We ran r2SCAN on r2SCAN+rVV10 geometries on a surface O atom (bonded to 2 Al, and to Hf of the adsorbate; accepting an H bond from O; level with the adsorbate-free surface's top heavy atom) beside the adsorbed product of the step O-Hf(NEtMe)3* + H2O → O-Hf(NEtMe)2(OH)* + HNEtMe (earlier: Hf(NEtMe)4 binds at O-H and loses NEtMe as HNEtMe) on hydroxylated α-Al2O3(0001) surface with 15.3 bridging OH groups per nm² (surface coverage 0.73 nm⁻²) (remark: the product may have lower forms) and found that its O Bader charge (ground state) is -1.51 e and its atoms-in-molecules (AIM) charge on O with the core vacancy present and its charge counted is -0.88 e.
When the reaction Co(iPr-amd)* + H* → Co* + HiPr-amd* on Al/Co-terminated CoAl(110) (HiPr-amd: N,N'-diisopropylacetamidine, iPr-amd: N,N'-diisopropylacetamidinate) is calculated with optB88-vdW//rev-vdW-DF2 (remark: this method puts whole depositions too far uphill; the program warned about an electronic state), the energy change of the surface reaction, each species adsorbed on its own is 0.70 eV.
When gaseous Mo(NHSi(NH2)3)F5 is calculated with ωB97X-D3(BJ), the dipole moment is 6.30 D.
We ran ωB97X-D3(BJ) on the gas-phase silylation reaction RhCl(PF3)2 + SiH2Cl2 → Rh(SiHCl2)(PF3)2 + HCl and found that its Rh-Si distance (new bond, first product) is 2.23 Å, its Mayer bond order between the newly bonded Rh and Si atoms in the first product is 1.14, its Hirshfeld partial charge on the Rh atom of the first product is 0.04 e, its new H–Cl bond length in the second product is 1.28 Å and its Mayer bond index for the H-Cl bond formed in the second product is 0.99.